DFT results

At the CAM-B3LYP level, Cd4P2I3 (space group Pbca) (on the r2SCAN+rVV10 structure) shows a calculated band-gap energy of 4.93 eV.
As measured, Ba5Ta4O15 (P-3m1) has a band gap of 3.9 eV (layered perovskite type, powder). According to r²SCAN, hexagonal perovskite Ba5Ta4O15 has a calculated band-gap energy of 3.62 eV.